First-principles data

GaVC2 (space group P3m1), +1% biaxial strain in the (0001) plane by PET-OMAD-S (machine-learned potential) -> energy difference ΔE with respect to the unstrained lattice 2.197 meV per atom, average in-plane stress (tensile positive) 2.926 GPa
Cu2CdSnO4 (space group C2/m), -2.4% (100) biaxial strain by DFT-PBEsol (remark: doubtful: the gap is so narrow that the bands may be crossed or inverted) -> calculated direct band gap 0.410 eV
Hf2Nb2CrN5 (space group I4/mmm), under biaxial strain of +2.4% in the (001) plane, other dimensions fixed by DFT-r2SCAN -> density of states N(E) averaged over approximately EF ± 0.2 eV 0.413 states/eV per atom, spin polarisation in the vicinity of the Fermi level 6.07 %, max. atomic spin moment ms 3.073 μ_B
Hf5C2N3 (space group R-3m) by PET-MAD-S 1.6 (machine-learned potential) (remark: without LO-TO splitting) -> highest phonon wavenumber at q = 0 (without LO–TO splitting) 604 1/cm
SrAg4AsSb (space group R3m), -0.8% uniaxial strain along [0001] by PET-OMAD-S (machine-learned potential) -> energy difference ΔE with respect to the unstrained lattice 0.304 meV per atom, σ (uniaxial, tension positive) -0.560 GPa
TaW2Co2 (space group I4/mmm) by EAM (force field) -> lowest zone-center optical phonon frequency (negative if imaginary) 103.0 1/cm
Tl2InI3 (space group Cmmm), at 3 GPa by HSE06@PBE -> calculated band gap 0.75 eV
Ba2PbSn3O9 (space group P4/mmm) by HSE06@PBE -> calculated band gap 2.31 eV
BN (space group P6_3/mmc), +1% (0001) biaxial strain by GFN1-xTB (tight binding) -> energy difference ΔE with respect to the unstrained lattice 6.038 meV per atom, average in-plane stress (tensile positive) 10.28 GPa
FeRhPd2 (space group Fm-3m), on the lattice of FeCoPd2 by rSCAN -> magnetic moment per atom 0.99 μB per atom
ordered SnSe0.75Te0.25 (space group Pm) by r2SCAN+rVV10 -> mean atomic volume 28.5 Å^3/atom
Na2LiNi3O6 (space group P-1), under biaxial strain of -4.5% in the (010) plane, other dimensions fixed by DFT-PBE -> calculated band gap 0.00 eV